According to r2SCAN+rVV10 with HSE06 band edges, P63/mmc Tc(10-10) on Ima2 Sr2In2O5(100) (remark: this method failed a lab check: a barrier's change between two metals on one substrate) has an electron barrier of 1.30 eV and a hole barrier of 1.00 eV. At the r2SCAN+rVV10 with HSE06 band edges level, Fm$\bar{3}$m Ir$_{2}$P(100) on F$\bar{4}$3m AlSb(100) (remark: this method failed a lab check: a barrier's change between two metals on one substrate) shows an electron barrier of 1.01 eV and a hole barrier of 0.54 eV. According to r2SCAN with HSE06 band edges, Ru on CdSe(0001) (remark: this method failed a lab check: a barrier's change between two contacts on one III–V crystal; this method failed a lab check: a barrier's change between two nitrides or other such compounds on Si or Ge) has an electron barrier of -0.53 eV and a hole barrier of 1.95 eV. According to r2SCAN with HSE06 band edges, TiRe on Ge(001) (remark: this method failed its lab check) has an electron barrier of 0.50 eV and a hole barrier of 0.15 eV.